First-principles data

At the harmonic transition-state theory on RPBE//rev-vdW-DF2 level, the reaction Ru(dmbd)(CO)3* → Ru(CO)3* + dmbd* on Ru(0001) precovered with 1.3 dmbd per nm² (1.59 nm² cell, dmbd: 2,3-dimethylbutadiene) (remark: a ligand is bound by another atom than usual; a lower path may have been missed; only an estimate, as no saddle converged; may be too fast, as any rise to the separated fragments isn't counted) shows a log₁₀ of the forward rate constant kf (s⁻¹) at 200 °C of 9.0, a log₁₀ of the forward rate constant kf (s⁻¹) at 300 °C of 10.0 and a log₁₀ of the forward rate constant kf (s⁻¹) at 400 °C of 10.8. According to harmonic transition-state theory on RPBE//rev-vdW-DF2, the surface step N₂H₄* + Br* → NH₂NH* + HBr* on the (321) face of molybdenum (remark: a lower path, on which other bonds change too, may exist) has a log10(kf/s⁻¹) at 200 °C, per site at unit coverages of -8.3, a log10(kf/s⁻¹) at 300 °C, per site at unit coverages of -4.5, a log10(kf/s⁻¹) at 400 °C, per site at unit coverages of -1.9 and a log10 of the reverse rate coefficient in s⁻¹ per surface site at 300 °C, for unit coverages of the reacting species of 9.5.